ZrFe4Si2(001) [P42/mnm], 9.2 Å thick film
functional: MS-PBEl
work function: 4.41 eV

La6Sn3O2 [I4/mmm], (101) surface, 9.5 Å film
functional: BEEF-vdW
remark: doubtful: it includes the strain energy of another functional's geometry
surface energy: 0.75 J/m²

Au4Zn(10-11) [R-3m], 10.0 Å thick film
functional: PET-OMat-S (machine-learned potential)
surface energy: 0.72 J/m²

Fe2Co [P-3m1], nickel incorporated on the cobalt sublattice (NiCo), site fraction 1/9
functional: PBEsol
lattice constant a: 3.959 Å
lattice constant c: 2.440 Å
mean distance from the doped site to its 8 nearest neighbours: 2.440 Å
change in volume per atom: -0.015 %

CuHf2Bi3 [P-4m2], antimony incorporated on the bismuth sublattice (SbBi) (8-fold site), site fraction 1/12
functional: r²SCAN+D3(BJ)+SOC
density of states within about 0.4 eV of the Fermi level: 0.507 states/eV per atom

Sb4SiSe4S4 [Imm2]
functional: HSE06
volume: 27.5 Å³ per atom

NbNiTe5 [Cmcm], sheet, 1 layer
functional: HSEsol
calculated band gap: 0.00 eV

Ti3S2SeTe3 [R3]
functional: MS-B86bl
density of states within about 0.4 eV of the Fermi level: 0.458 states/eV per atom